DFT results

monoclinic Nb2WMo8 (C2/m) was studied in EV93, where its calculated bandgap equals 0.00 eV.